trigonal NbGe2 (niobium digermanide) (space group P3_212), neutral Nb vacancy defect, calculated in a cell of 27 atoms; MS2; D(E) averaged from about 0.4 eV below to about 0.4 eV above EF 0.357 states/eV per atom
monoclinic Pt2SSeTe2 (space group Pm), As atom occupying a S lattice site, dopant: As, 25%; PBE+D3(BJ); D(E) averaged from about 0.4 eV below to about 0.4 eV above EF 0.297 states/eV per atom
cubic Ru3RhAl4 (space group Im-3m); GGA-PBEsol; D(E) averaged from about 0.4 eV below to about 0.4 eV above EF 0.660 states/eV per atom; Hill shear modulus 114.5 GPa; Young's modulus (Voigt–Reuss–Hill average) 292.2 GPa; Γ-point frequency of the computational cell's topmost phonon branch 363.1 cm-1; energy of mixing ΔE_mix (reference states: RhAl and RuAl, both in space group Pm-3m) -15.69 meV atom⁻¹; ν_VRH 0.277
tetragonal ZrVSi (space group P4/nmm); LDA; D(E) averaged from about 0.4 eV below to about 0.4 eV above EF 0.556 states/eV per atom
orthorhombic PtPd3Ni2Si3 (space group Amm2), neutral Si antisite on the Ni site, calculated in a cell of 36 atoms; r²SCAN; D(E) averaged from about 0.4 eV below to about 0.4 eV above EF 0.224 states/eV per atom
tetragonal Pd5CdAs (space group P4/mmm), Pb atom occupying an As lattice site, 1 out of 4; LDA (remark: doubtful); D(E) averaged from about 0.4 eV below to about 0.4 eV above EF 0.408 states/eV per atom
TaNb2N3 (space group P-6m2), neutral Nb-on-Ta antisite, 24-atom cell; GGA-PBEsol; D(E) averaged from about 0.4 eV below to about 0.4 eV above EF 0.113 states/eV per atom
tetragonal ThGeTe (space group I4/mmm); GGA-PBEsol (remark: doubtful); D(E) averaged from about 0.4 eV below to about 0.4 eV above EF 0.258 states/eV per atom